{"compound": "the product complex of the gas-phase ligand exchange TiF4 + GeH4 → TiHF3 + GeH3F", "system": "singlet", "method": "PBE0-D3(BJ)//ωB97X-D3(BJ)", "remark": "not checked against measurements", "enthalpy relative to the separated reactants at 298 K [kJ mol⁻¹]": 111.5}
{"compound": "hydroxylated monoclinic HfO2(001), with 7.6 bridging OH per nm², then modified (OH replaced by F: 0.9 per nm²)", "system": "recoil ejection of Hf from the surface, outward normal kick, Hf site with 5 Hf-O and 1 Hf-F bonds to the surface, 1.75 Å down from the uppermost atom, 1.06 nm² surface cell at 0 K", "method": "PBEsol on r2SCAN geometries", "remark": "not checked against measurements", "E_removal (neutral Hf to infinite separation, unrelaxed) [eV]": 24.94}
{"compound": "ZnEt2 adsorbed on β-Si3N4(0001) with 6.0 Si-H and 6.0 NH per nm²", "system": "molecular adsorbate, areal density 0.67 nm⁻²", "method": "RPBE-D3//r2SCAN+rVV10", "remark": "not checked against measurements", "ΔE_ads (negative means binding) [eV]": -0.68}
{"compound": "RuSi", "space_group": "Pm-3m", "system": "Rh(Si) center", "method": "PBEsol on r2SCAN geometries", "remark": "not checked against measurements", "solution energy of Rh relative to bulk Rh and bulk Si [eV]": 2.23}
{"compound": "4H-SiC", "space_group": "P63mc", "system": "C(i)-Sc(Si) pair, 4H polytype, charge 0, spin 1/2, on the quasi-cubic site of Si, about Cs symmetry, nucleus: C with 4 Si at 1.86 to 1.91 Å, 3.49 Å from the atom with the most spin", "method": "r2SCAN on HSE06 geometries", "Voronoi atomic spin population ρ [electrons]": 0.015}
{"compound": "bare InP(110)", "system": "Hf atom (bonded to 4 N, and to P of the surface) of intact adsorbed Hf(NMe2)4, coverage 0.68 per nm²", "method": "HSE06 ΔSCF on r2SCAN+rVV10 geometries", "remark": "its lab check passed, but had no case like this; its calibration, in a metal, may not carry over; less sure for a transition metal in a compound", "Hf 4f7/2 binding energy (referenced to the vacuum level of the adsorbate-free surface, calibrated to one measured line) [eV]": 20.75}
{"compound": "oxygen interstitial near the heterointerface of an amorphous Hf0.5Zr0.5O2 film on amorphous SiO2", "system": "4.0 Å into the amorphous Hf0.5Zr0.5O2 from interface 1, bonded to 3 Hf + 1 O at charge +2, bonded to 1 Hf + 1 Si at charge -2, Fermi level at the VBM of amorphous Hf0.5Zr0.5O2, against O2 molecules", "method": "r2SCAN", "remark": "one site in one model; the defect moves or rebonds away from this site; not checked against measurements", "ΔH_f (q = 0) [eV]": 0.98}
{"compound": "the reaction Rh(CH2CHCHCH2)(Cp)* + O* → Rh(cyclo[CCHCHCHCH])(CH2CHCHCH2)* + OH* on Rh(111) precovered with 10.2 O per nm²", "system": "1.57 nm² cell", "method": "harmonic transition-state theory on optB88-vdW//rev-vdW-DF2", "remark": "the same calculation in rev-vdW-DF2 missed its lab check on clean surfaces' barriers; an adsorbate's ring lies on the surface, and has nearly left its metal; the barrier may be too high, as the path starts above the reactants' lowest state; may be too fast, as any rise to the separated fragments isn't counted", "log10(k_f/s⁻¹) at 200 °C, per site at unit coverages": -1.2, "log10(k_f/s⁻¹) at 300 °C, per site at unit coverages": 1.5, "log10(k_f/s⁻¹) at 400 °C, per site at unit coverages": 3.4}
{"compound": "interfacial Ag in the Ir(111)/SiO2(0001) coincidence interface (crystalline SiO2, α-quartz structure, O-terminated)", "system": "substitution at the most compressed Ir site, coverage one solute per 0.83 nm², 13 and 4 surface cells matched, relative rotation 13.9°, SiO2 strained -0.4% and -0.4%", "method": "r2SCAN", "remark": "not checked against measurements; an idealized interface, with no sites tried inside the SiO2; the partner has distorted", "energy of the segregated solute minus that of the solute on a substitutional site in bulk Ir [eV]": 0.20}
{"compound": "P-doped silica glass (PSG, atomic P/Si = 1/8, Si32P4O74 supercell)", "system": "reaction Si-O + CH3OH → Si-OCH3 + H-O of one molecule with one Si-O bond, mean of representative bonds, n = 3", "method": "rev-vdW-DF2 on r2SCAN+rVV10 geometries", "remark": "barely checked against measurements; the glass is a bond-switching model; probably about 0.2 eV too low, to judge by coupled cluster on molecules", "transition state energy E_TS (referenced to the free gas and pristine glass) [eV]": 1.69, "E_act with respect to the molecule's most favorable state next to the bond [eV]": 2.05}
{"compound": "IrSi", "space_group": "Pnma", "system": "freestanding [001]-oriented nanowire, 0.86 nm in diameter,, modeled as a periodic Ir13Si13 cell of 26 atoms", "method": "r2SCAN", "mean change in bond length after relaxation, relative to the as-cut structure [%]": -0.9, "greatest width of the nanowire between atomic centres [Å]": 7.4}
{"compound": "BH2 on Ru(0001) with 3.1 Me-amd nm⁻² preadsorbed", "system": "1.59 nm² cell, Me-amd: N,N'-dimethylacetamidinate", "method": "rev-vdW-DF2", "net Bader charge of the adsorbate [e]": -0.27, "ΔWF on adsorption [eV]": 0.10, "highest-frequency harmonic mode of the adsorbate [cm⁻¹]": 2398}
{"compound": "bare Co(0001)", "system": "surface Co atom (bonded to 9 Co, and to W of the adsorbate; 0.1 Å below the adsorbate-free surface's top heavy atom) beside the adsorbed product of the step WCl5 → WCl4* + Cl*, coverage 1.19 per nm²", "method": "RPBE ΔSCF on r2SCAN+rVV10 geometries", "remark": "its lab check passed, but had no case like this; the program warned about the relaxation's electronic state; its calibration, in a metal, may not carry over; the product may have lower forms; about the mean of a spin-split line", "Co 2p3/2 core-level binding energy relative to E_F (calibrated against one experimental peak) [eV]": 778.61}
{"compound": "interstitial K atom near the interface of a Si4O5N2 layer on Si(001)", "system": "0.3 Å into the Si from interface 2, bonded to 1 H + 2 N + 6 O at charge +1, bonded to 1 H + 2 N + 2 O + 2 Si at charge -1, Fermi level at the VBM of Si, against bcc K", "method": "HSE06", "remark": "one site in one model; its depth differs with its charge; a hybrid's energy for a metal is a doubtful reference; not checked against measurements", "ΔH_f (q = +1) [eV]": 0.05}
{"compound": "a-In–Ga–Zn–O with cation ratio In:Ga:Zn = 2:3:1", "system": "Ga atom (bonded to 4 O; 3.29 Å from the defect) at an O vacancy holding two H (charge +2; as one H on metal and a hydroxyl; the missing O was bonded to 1 In, 2 Ga and 1 Zn; nearest metals Ga at 1.8 Å, Ga at 2.3 Å, In at 2.4 Å, Zn at 2.8 Å and Ga at 3.4 Å)", "method": "HSE06 on r2SCAN geometries", "remark": "such values missed their lab check; a learned potential made the glass; the sign means little, as η is near 1", "⁷¹Ga C_Q [MHz]": 18.1}
{"compound": "osmium–thallium neutral-atom pair in isolation", "system": "lowest-lying state found, measured from the free-atom dissociation limit", "method": "scalar-relativistic MP2", "remark": "not checked against measurements; lacks spin-orbit coupling, which matters here; less sure, as one determinant describes the pair poorly", "pair potential V(r) at r = 1.6 Å [eV]": 26.57, "pair potential V(r) at r = 1.8 Å [eV]": 10.35, "pair potential V(r) at r = 2.2 Å [eV]": 0.049}
{"compound": "GaN", "system": "Zn(Ga)-F(N) pair, charge -1, atom: N with 3 Ga at 1.89 to 1.92 Å and 1 Zn at 1.99 Å, 2.0 Å from the defect", "method": "HSE06 ΔSCF on r2SCAN geometries", "remark": "such values missed their lab check", "N 1s core-level shift relative to the perfect crystal [eV]": -0.94}
{"compound": "AlN", "system": "Sc(Al)-Li(Al) pair, charge -1, spin 1/2, about Cs symmetry, nucleus: Sc with 5 N at 2.03 to 2.78 Å, part of the defect, 2.05 Å from the atom with the most spin", "method": "DD-PBE0 on HSE06 geometries", "remark": "transition-metal guests' couplings missed their lab check", "Fermi contact hyperfine coupling of ⁴⁵Sc [MHz]": -19.0, "anisotropic hyperfine constant b of ⁴⁵Sc (A∥ = a + 2b) [MHz]": 4.56}
{"compound": "glassy ZnSnO3", "system": "reaction Zn-O + H2 → Zn-H + H-O of one molecule with one Zn-O bond, local environment of one typical 2.07 Å bond: 4 O around the attacked Zn, 3 Zn and 1 Sn around the departing O, with angles of 80°, 109° and 125° to the bond at the latter", "method": "transition-state theory on r2SCAN+rVV10", "remark": "not checked against measurements; a learned potential made the glass; other bonds change too; the search is unsure in glasses with a metal; reducing the cations instead may be far more favourable; includes the molecule's move from another atom, where it may react more easily; a higher saddle may lie on the way; no tunnelling or back reaction", "log10(k/s⁻¹) at 400 °C, with the molecule already next to the bond": 4.5, "log10(k/s⁻¹) at 900 °C, with the molecule already next to the bond": 8.1}
{"compound": "a-InZnO (In:Zn = 1:5)", "system": "O atom (bonded to 2 In and 2 Zn; 3.39 Å from the defect) at an O vacancy (charge +2; the missing O was bonded to 2 In and 2 Zn; nearest metals In at 2.4 Å, In at 2.5 Å, Zn at 2.6 Å, Zn at 2.6 Å and Zn at 3.4 Å)", "method": "r2SCAN", "remark": "such values missed their lab check; a learned potential made the glass", "¹⁷O C_Q [MHz]": 4.13, "quadrupolar asymmetry parameter η_Q": 0.69}
{"compound": "attack by two HF(aq) on the SiN_x model cluster Si(NHSiH3)2(NH2)-NHSiH3 with rupture of the Si–N bond", "system": "reactants plus 3 explicit H2O, preformed etchant complex conc. 1 M, associative mechanism", "method": "PBE0-D3(BJ)/SMD//B3LYP-D4", "remark": "this method missed its lab check", "Gibbs free energy of the product complex relative to the separated reactants at 25 °C [kJ mol⁻¹]": -80.9}
{"compound": "Mo", "space_group": "Im-3m", "system": "Ir randomly substituted for Mo, 12.0 defects per 100 lattice sites", "method": "PBEsol", "typical Ir–Ir nearest-neighbor distance [Å]": 2.82, "typical nearest-neighbor distance from Ir to Mo [Å]": 2.66, "typical Mo–Mo nearest-neighbor distance [Å]": 2.64}
{"compound": "ZrSiO4", "space_group": "I41/amd", "system": "Y on Zr's site next to a vacancy of O, charge 0, spin 1/2, about Cs symmetry, nucleus: Zr with 8 O at 2.11 to 2.28 Å, 3.66 Å from the atom with the most spin", "method": "r2SCAN on HSE06 geometries", "remark": "this charge is never the stable one; the isotropic part lacks core polarization; in a test radical the isotropic part was over 25% off the all-electron value", "⁹¹Zr dipolar hyperfine term T (A∥ = a_iso + 2T) [MHz]": -2.32}
{"compound": "rutile TiO2", "space_group": "P42/mnm", "system": "interstitial H, net spin 0 μB at charge +1 and 1 μB at charge 0", "method": "DD-r2SCAN", "remark": "depends on the cell's size; the host also self-traps holes; such values missed their lab check", "luminescence band width at 0 K for capture of a hole by the defect with charge 0 [eV]": 0.50}
{"compound": "interstitial hydrogen in amorphous tin zinc oxide (Sn:Zn = 1:2)", "system": "mean over 5 sites with 1 Sn + 1 Zn around the site, Fermi level at the conduction band minimum, against ½H2", "method": "HSE06", "remark": "a learned potential made the glass; not checked against measurements; some of its traps are shallow in r2SCAN, and may ionise in a larger cell", "formation energy E_form at net charge -1, using only hydride-type structures at net charge -1 [eV]": 1.19}
{"compound": "TiRu", "space_group": "Pm-3m", "system": "vacancy-mediated silicon diffusion, substituting for Ru, as a complex with a vacant Ru site", "method": "r2SCAN", "remark": "a structure wasn't relaxed in its final electronic state", "net Bader charge of the Si atom in the transition state [e]": 0.37, "Si magnetic moment at the saddle point [μ_B]": 0.03, "relaxation volume at the saddle point [Å^3]": 1.3, "minimum Si-Ru distance at the transition state [Å]": 2.26, "minimum Si-Ti distance at the transition state [Å]": 2.68}
{"compound": "amorphous In-Ga-Zn oxide (In:Ga:Zn = 1:1:4)", "system": "O atom (bonded to 1 In, 1 Ga and 2 Zn at 1.84 to 2.19 Å), defect-free, quenched sample 5", "method": "LAK on r2SCAN geometries", "remark": "such values missed their lab check; a learned potential made the glass", "¹⁷O C_Q [MHz]": 1.46}
{"compound": "β-Ga2O3", "system": "Zr(Ga)-Li(Ga) pair, most favourable atomic arrangement for each defect charge", "method": "r2SCAN", "remark": "not checked against measurements", "Ω_rel at q = 0 [Å^3]": 8.2}
{"compound": "hydroxylated hexagonal (wurtzite) ZnO(10-10) with terminal OH at 3.0, bridging OH at 3.0 and H2O at 3.0 per nm²", "system": "Cl atom (in Cl3Ti; bonded to Ti; one of 3 alike) of the adsorbed product of the step O-H* + TiCl4 → O-TiCl3* + HCl, coverage 0.75 × 10¹⁴ cm⁻²", "method": "HSE06 ΔSCF on r2SCAN+rVV10 geometries", "remark": "not checked against measurements; the product may have lower forms", "Cl 2p3/2 binding energy minus that of Cl bonded to Ti in gaseous TiCl4 [eV]": -3.47}
{"compound": "CaF2", "space_group": "Fm-3m", "system": "Ni(i) center, minimum-energy geometry along the jump path", "method": "r2SCAN", "remark": "not checked against measurements", "Ω_rel at q = 0 [Å^3]": 22.8}
{"compound": "an O vacancy near the interface of HfO2 on GaN(0001)", "system": "4.7 Å into the amorphous HfO2 from interface 2, the N face, (000-1), of GaN against HfO2, at a site bonded to 3 Hf", "method": "HISS", "remark": "one site in one model; not converged with the cell's size; a lower structure may be missing; the same calculation in HSE06 missed its lab check", "thermodynamic charge-state transition energy (+2/0) from the valence band top of GaN [eV]": 3.90}
{"compound": "cubic TiSrO3", "system": "Re(Sr) center", "method": "DD-RSH-CAM", "nearest-neighbor Re-O distance (charge state +5) [Å]": 1.66, "displacement of Re from the lattice site in charge state +5 [Å]": 0.87, "nearest-neighbor Re-O distance (charge state +4) [Å]": 1.66, "displacement of Re from the lattice site in charge state +4 [Å]": 0.83, "nearest-neighbor Re-O distance (charge state +2) [Å]": 1.90, "displacement of Re from the lattice site in charge state +2 [Å]": 1.00}